Q: What does B3LYP-D4/C-PCM give for the first transition state in the aqueous oxidation of the Ge-Si bond of GeH(SiH3)(OH)-SiH3 (a cluster model of SiGe) by HO2⁻ (3 further explicit waters, etchant at 1 mol/L, multistep oxidation; at this point: Si-O forms) (remark: the vibrations don't confirm a saddle)?
A: The Ge-Si bond distance (bond to the leaving group) is 2.399 Å and the imaginary frequency (absolute value) is 25 cm^-1.

Q: What does DD-PBE0 on HSE06 geometries give for Al on N's site in wurtzite AlN [P63mc] (charge +1, spin 3/2, about C3v symmetry)?
A: The integrated spin density summed over all Al sites is 2.17 electrons and the integrated spin density summed over all N sites is 0.83 electrons.

Q: What does DFT-r2SCAN give for As on Si's site in α-quartz SiO2 [P3221] (in its lowest form at each charge) (remark: not checked against measurements)?
A: The (1+/1−) defect level above the top of the valence band is 3.44 eV, the dε(+1/-1)/dP, referenced to the VBM is 84 meV/GPa and the linear pressure coefficient of E_CBM − ε(+1/-1) is 9 meV/GPa.

Q: What does r²SCAN+rVV10 give for P42/nmc Si:ZrO2 (12.5% Si on the cation sublattice, dopants filling adjacent (100) cation planes in sequence, indexed in the polar-phase cell) (relaxed lattice, Zr28Si4O64 simulation cell) (remark: this method missed its lab check; the tetragonal cell is distorted, and is tetragonal only on average)?
A: The average clamped static dielectric constant is 27.6, the minimum principal static dielectric constant (clamped, constant strain) is 18.6, the intermediate principal low-frequency dielectric constant at constant strain, ionic plus electronic is 30.9 and the largest principal static εr at constant strain is 33.2.

Task: estimate the HSE06 on r²SCAN geometries result for an O atom (bonded to 2 In and 1 Zn; to 3 In and 1 Zn without the defect; 3.03 Å from the defect) at an O vacancy holding one H (charge -1; as H on metal; the missing O was bonded to 2 In and 1 Zn; nearest metals In at 1.6 Å, In at 1.8 Å, Zn at 2.3 Å, In at 3.2 Å and In at 3.3 Å) in In-Zn-O in the amorphous phase (In:Zn at. ratio 1:1) (remark: such values missed their lab check; a learned potential made the glass; the structure isn't a minimum in HSE06; it may ionize in a larger cell; metals trap two of the electrons, and in HSE06 such forms are almost never as stable as charge +1).
Answer: electric quadrupole coupling constant C_Q of the O-17 nucleus 3.48 MHz

Task: estimate the r²SCAN+rVV10 result for the reaction SnH4(g) → SnH3* + H* (dissociative adsorption) at neighbouring atoms of two dimers in one row (bare Ge and bare Ge) on clean Si(001) 2×1 (A = 2.36 nm² per surface cell) (remark: a state with two lone dangling bonds may have a lower, spin-polarized form).
Answer: Sn-Ge internuclear distance across the new bond in the optimized product structure 2.60 Å and H-Ge internuclear distance across the new bond in the optimized product structure 1.53 Å

Q: What does DD-RSH-CAM give for a Cr atom occupying a C lattice site (CrC) in 4H-SiC (Wyckoff 2a site, 4-fold coordinated by Si, mean neighbour distance 1.89 Å) (remark: less sure for a partly filled d or f shell; this method missed its lab check)?
A: The (3+/2+) defect level above the top of the valence band is 0.67 eV, the (3+/2+) defect level below the bottom of the conduction band is 2.66 eV, the (2+/1+) defect level above the top of the valence band is 1.05 eV, the (2+/1+) defect level below the bottom of the conduction band is 2.28 eV, the (1+/0) defect level above the top of the valence band is 2.56 eV and the (1+/0) defect level below the bottom of the conduction band is 0.77 eV.
When SiC (4H, P63mc) is measured, the defect level below the conduction band is 0.15 eV (for Cr, donor) and the defect level below the conduction band is 0.18 eV (for Cr, donor).

Q: What does LDA + Kubo-Greenwood on PBEsol geometries give for non-crystalline Ir80Si20 (melt-and-quench structure, atoms held fixed) (remark: the same calculation in r2SCAN missed its lab check on glasses; a learned potential made the glass)?
A: The residual resistivity ρ0 is 125 μΩ cm.